Calculated properties

HfZrCuZn (F-43m); r2SCAN; density of states at the Fermi energy including spin-orbit interaction: 0.81 per eV per atom; cohesive energy including spin-orbit coupling: 4.41 eV/atom